Computed values

When a neutral O monovacancy (VO) (4-fold site) in TiZrHf2O8 in I-42m, No. 121 (24-atom cell, from the pure elements) is calculated with GGA-PBEsol, the formation energy E_f is 5.70 eV.
When a neutral W antisite on the Mo site (WMo) in MoW2Si6 in C222, No. 21 (36-atom cell, from the pure elements) is calculated with PET-OMAD-S+D3(BJ) (machine-learned potential), the formation energy E_f is 0.58 eV.
We ran PET-OMat-S (machine-learned potential) on a neutral Pt monovacancy (VPt) in L1₁-ordered CuPt (32-atom cell, Cu-rich) and found that its formation energy E_f is 1.62 eV.
When a neutral P monovacancy (VP) in GaInPAs in R3m, No. 160 (28-atom cell, from the pure elements) is calculated with SevenNet-0 (machine-learned potential), the formation energy E_f is 1.67 eV.
We ran GGA-PBEsol on a neutral Cr vacancy in spinel CoCr2O4 in Fd-3m (28-atom cell, from the pure elements) and found that its formation energy E_f is 2.61 eV.
When the neutral O interstitial (O_i) in MoNbS2Se2 in P3m1, No. 156 (under -0.8% of biaxial strain in the (0001) plane, 24-atom cell, from the pure elements) is calculated with GGA-PBE (remark: doubtful: it includes the strain energy of another functional's geometry), the formation energy E_f is -0.40 eV.
We ran vdW-DF-cx on a neutral Mo monovacancy (VMo) in CoRu2Mo in P4/mmm, No. 123 (32-atom cell, from the pure elements) (remark: doubtful: it includes the strain energy of another functional's geometry) and found that its formation energy E_f is 3.61 eV.
When a neutral native Te interstitial (Te_i) in MoNbTe4 in P-6m2, No. 187 (24-atom cell, from the pure elements) is calculated with PET-OMAD-S (machine-learned potential) (remark: doubtful: it includes the strain energy of another functional's geometry), the formation energy E_f is 1.95 eV.